Calculated properties

[r²SCAN] orthorhombic ordered Ge₀.₅Si₀.₅O₂ in #65, F substituting for O (next to 2 Ge and 1 Si), site fraction 1/16: theoretical maximum bandgap in the neighbourhood of the Fermi energy = 2.975 eV, theoretical occupied-unoccupied gap = 0.000 eV
[GGA-PBE] CdZn5S3Se3 in P3m1: theoretical maximum bandgap in the neighbourhood of the Fermi energy = 0.850 eV, theoretical occupied-unoccupied gap = 0.850 eV
[HSE06@PBE] rhombohedral Mg₂SnGeO₆ in #146: theoretical maximum bandgap in the neighbourhood of the Fermi energy = 4.888 eV, theoretical occupied-unoccupied gap = 4.888 eV
[HSE06@PBE] monoclinic GeSi₂O₆ in #5, neutral Ge-site vacancy, periodic cell with 36 atoms: theoretical maximum bandgap in the neighbourhood of the Fermi energy = 3.703 eV, theoretical occupied-unoccupied gap = 1.062 eV, total spin magnetic moment of the cell = 4 μB, maximum site-projected spin moment = 0.535 μB
[GGA-PBEsol] tetragonal ZnCr₂O₄ in #141, F substituting for O, site fraction 1/16 (remark: doubtful: the moment doesn't fit the electron count, so bands are partly filled on this k-mesh): theoretical maximum bandgap in the neighbourhood of the Fermi energy = 0.903 eV, theoretical occupied-unoccupied gap = 0.000 eV
[r²SCAN] ThHf2O6 in P-31m, N substituting for O, 5.56% N: theoretical maximum bandgap in the neighbourhood of the Fermi energy = 2.914 eV, theoretical occupied-unoccupied gap = 1.601 eV
[r2SCAN+rVV10] monoclinic Cd₂MgZnS₃Te in #6, In substituting for Cd (next to 3 S and 1 Te), site fraction 1/8: theoretical maximum bandgap in the neighbourhood of the Fermi energy = 1.331 eV, theoretical occupied-unoccupied gap = 0.000 eV
[WC] GeSi2 in P-3m1, neutral F interstitial, 24-atom cell: theoretical maximum bandgap in the neighbourhood of the Fermi energy = 0.321 eV, theoretical occupied-unoccupied gap = 0.000 eV